Task: estimate the PBEsol result for MgAg4Zn2Ga in P4/mmm, tetragonal.
Answer: formation energy per atom -0.10 eV/atom

Q: What does r2SCAN+D3(BJ)-ATM give for Zn3CdS4 in P-43m?
A: The lowest ω_opt(Γ) (< 0 if imaginary) is 70.53 1/cm, the ⟨ε_∞⟩ is 5.469, the isotropically averaged refractive index n(λ → ∞) is 2.339 and the birefringence n_∥ − n_⊥ relative to the optic axis is 0.000.

Task: estimate the PBEsol result for Hf4GaSi in I422, tetragonal.
Answer: formation energy per atom -0.62 eV/atom

Q: What does PBEsol give for MgCdZn2S4 in R3m (-3.6% uniaxial strain along [11-20], other dimensions held)?
A: The E_strain is 8.986 meV/atom and the uniaxial stress σ (positive in tension) is -3.824 GPa.